{"compound": "K2LiAlBi2", "space_group": "Ibam, no. 72", "method": "r2SCAN", "r2SCAN gap without the coupling [eV]": 1.18}
{"compound": "HfNAt", "space_group": "Pmmn, no. 59", "method": "r2SCAN", "r2SCAN gap without the coupling [eV]": 1.47}
{"compound": "Cs4CdF6", "space_group": "R-3c", "method": "r2SCAN", "r2SCAN gap without the coupling [eV]": 5.54}
{"compound": "MgScInI6", "space_group": "P312, no. 149", "method": "r2SCAN", "r2SCAN gap without the coupling [eV]": 1.67}